Simulation summary

NbSb (P4/n) was studied in DFT-r2SCAN, where its net magnetic moment μ equals 0.0 μB/atom.